{"compound": "moncheite (platinum ditelluride)", "system": "(10-10) face, film thickness 3.5 Å", "method": "WC", "VBM depth below vacuum [eV]": 4.86}
{"compound": "HfSSe", "space_group": "C2/m", "system": "atomically thin sheet, 2L", "method": "r²SCAN+D3(BJ)", "VBM depth below vacuum [eV]": 6.16}
{"compound": "GaAl2Sb3", "space_group": "P3m1", "system": "(11-20) face, film thickness 10.9 Å", "method": "HSE06 hybrid DFT", "VBM depth below vacuum [eV]": 5.12}
{"compound": "ordered W0.5Mo0.5Se1.5S0.5", "system": "atomically thin sheet", "method": "DFT (PBE)", "remark": "doubtful", "VBM depth below vacuum [eV]": 5.16}
{"compound": "magnesium tin nitride", "space_group": "P3m1", "system": "(11-20) face, film thickness 3.5 Å", "method": "vdW-DF2", "VBM depth below vacuum [eV]": 5.66}
{"compound": "MgAu2TiGe2", "space_group": "R3m", "system": "(11-20) face, film thickness 4.3 Å", "method": "DFT (PBE)", "VBM depth below vacuum [eV]": 4.41}
{"compound": "rhombohedral bismuth telluride", "space_group": "R-3m", "system": "atomically thin sheet, 1-layer", "lab value": "Bi2Te3 (R-3m): ionisation energy = 5.3 eV (photoemission threshold)", "method": "r²SCAN+D3(BJ)", "VBM depth below vacuum [eV]": 5.62}
{"compound": "lithium metasilicate", "space_group": "Cmc2_1", "system": "(110) face, film thickness 13.7 Å", "method": "HSE06@PBE", "VBM depth below vacuum [eV]": 8.15}
{"compound": "NaLuS2", "space_group": "R-3m", "system": "(11-20) surface, 3.9 Å film", "method": "DFT (PBEsol)", "VBM depth below vacuum [eV]": 5.77}
{"compound": "GaAlO3", "system": "(0001) thin film, approx. thickness 9 Å, Bi instead of the outermost Ga", "method": "r2SCAN meta-GGA", "VBM depth below vacuum [eV]": 4.78}
{"compound": "LiZnP", "system": "(110) film, about 14 Å thick", "method": "HSE06@PBE", "VBM depth below vacuum [eV]": 4.66}
{"compound": "SnGeS4", "system": "neutral Sn vacancy in a sheet, 24-atom cell", "method": "HSE06@PBE", "VBM depth below vacuum [eV]": 6.52}
{"compound": "Si2Ge2H", "system": "sheet, with Br for the outermost H", "method": "DFT (PBE)", "VBM depth below vacuum [eV]": 5.17}
{"compound": "ZrSSe", "space_group": "P3m1", "system": "atomically thin sheet, 1-layer", "method": "r²SCAN+D3(BJ)", "remark": "doubtful", "VBM depth below vacuum [eV]": 6.17}
{"compound": "GeSi5", "space_group": "I-4m2", "system": "(100) face, 7.8 Å film with H-terminated surfaces", "method": "BLYP", "VBM depth below vacuum [eV]": 4.50}
{"compound": "PtSSe", "system": "atomically thin sheet", "method": "DFT (PBE)", "remark": "doubtful", "VBM depth below vacuum [eV]": 6.32}